First-principles data

crystal	symmetry	system	method	conduction band minimum below the vacuum level [eV]	experiment
Sc$_2$InN$_3$	Pmmn	(010) slab, 4.5 Å slab	HSEsol	2.0	-
SnS	P2$_1$2$_1$2$_1$	(010) slab, 8.9 Å slab	HSE06	3.5	SnS (Pnma): electron affinity 3.65 eV (single crystal, 300 K, XPS and IPES)
AlHfNbO$_6$	P4$_2$nm	(100) slab, 4.7 Å slab	HSE06	3.8	-
MgCd$_2$Se$_3$	C2/m	(110) slab, 11.2 Å slab	r²SCAN	4.0	-
cotunnite PbCl$_2$	-	(001) slab, 14.9 Å slab	r²SCAN	4.1	-
Ga$_2$AsBi	I$\bar{4}$2d	(110) slab, 19.1 Å slab	EV93	3.7	-
Mg$_2$Cd$_3$Se$_2$Te$_3$	I$\bar{4}$m2	(100) slab, 4.5 Å slab	WC	3.6	-
BaAl2Te4	P4/nbm	(101) surface, 13.1 Å film	HISS	3.4	-
ordered CdS$_{0.4}$Te$_{0.6}$	Imm2	(100) slab, 6.6 Å slab	LDA	4.1	-
AgAlO$_2$	I$\bar{4}$2d	(110) slab, 7.0 Å slab	BLYP	4.2	-
Sc$_2$GeTe$_4$	P$\bar{1}$	(001) slab, 19.2 Å slab	HSE06	4.5	-
LiBaGaP$_2$	C2/m	(100) slab, 21.6 Å slab	GGA-PBEsol	2.9	-
Mg2Zn2Se3Te	Cm	(010) surface, 10.4 Å film	GGA-PBEsol	3.7	-
K$_2$UO$_4$	I4/mmm	(001) slab, 6.6 Å slab	GGA-PBEsol	2.0	-
LiZnCl3	Cmc21	sheet, 2 layers	rVV10	3.7	-
PdTeI$_2$	P2$_1$/m	two-dimensional structure, layer number N = 1	rev-vdW-DF2	5.5	-
TlI$_3$	Pnma	(010) slab, 12.4 Å slab	HSE06	4.0	-
AuCoF$_6$	P$\bar{1}$	two-dimensional structure, 2-layer slab	rVV10	7.7	-
Li$_2$TlAsI$_6$	-	thin film exposing the (11$\bar{2}$0) face, around 11 Å in thickness, indices relative to the ordered structure's axes	HSE12	4.1	-
SrS$_3$	Aea2	(010) slab, 8.1 Å slab	GGA-PBEsol	3.6	-
LaZnPO	P4/nmm	(101) surface, 7.3 Å film	r²SCAN+D3(BJ)	1.6	-
ordered Ga$_{0.2}$Al$_{0.8}$N	I4/m	(110) slab, 13.7 Å slab	HSE06	2.2	-
MoSSe	Pmma	two-dimensional structure, 2-layer slab	LDA	4.4	-
LiSnBr3	R3c	(11-20) surface, 7.2 Å film	rev-vdW-DF2	3.4	-